Y<sub>6</sub>Zn<sub>5</sub>Al(010) surface (No. 65), 22.5 Å thick / hybrid DFT (HSE06) / work function Φ: 3.5 eV
Ti2Si (P-62m), (10-10) surface, 11.8 Å film / DFT (r2SCAN) / work function Φ: 4.0 eV
W<sub>4</sub>Cr<sub>5</sub>(100) surface (No. 139), 8.9 Å thick / HISS / work function Φ: 3.7 eV
Ni<sub>5</sub>Ge(100) surface (No. 12), 3.7 Å thick / HISS (remark: doubtful: the run may have ended in a false, metastable or unconverged electronic or spin state) / work function Φ: 3.9 eV
YNbN<sub>2</sub>(100) surface (No. 62), 5.6 Å thick / DFT (PBEsol) / work function Φ: 3.8 eV
ZrTi<sub>3</sub>Te<sub>8</sub>, bismuth substituting for tellurium (next to 3 Ti) in a sheet, substitution level 1/24 / r2SCAN+rVV10 (remark: doubtful) / work function Φ: 5.2 eV
MnFe<sub>5</sub>Ni<sub>6</sub>(100) surface (No. 12), 18.2 Å thick / DFT (PBEsol) / work function Φ: 5.1 eV
La<sub>3</sub>ZnIn<sub>2</sub>(10-10) surface (No. 164), 4.7 Å thick / DFT (PBEsol) / work function Φ: 3.0 eV